First-principles data

crystal  symmetry  system  expt.  functional  result
Rb2MnCu2Te4  C2/m  (110) surface, 7.6 Å film  -  PBEsol+DMFT  computed E_gap 0.00 eV
CdF₂  P4₂/mnm  -  CdF2 (cubic fluorite, Fm-3m): band gap = 8.0 eV  DD-RSH-CAM  computed largest energy gap near the Fermi level 8.641 eV; computed occupied-unoccupied gap 8.641 eV
CsNaMgO2  C2/c  -  -  HSE06  heat of formation -1.77 eV per atom
La₃Ag₂Al₇  R3̄m  -  -  HSE06  computed E_gap 0.00 eV